Calculated properties

r2SCAN+rVV10 gives amorphous Si₀.₅₉Mg₀.₂₇B₀.₁₄O₀.₆N₀.₇₁ (remark: a learned potential made the glass) a mean Born charge (B) of 2.00 e, a mean Born charge (Mg) of 2.08 e, a mean Born charge (N) of -2.21 e, a mean Born charge (O) of -1.89 e and a mean Born charge (Si) of 3.14 e.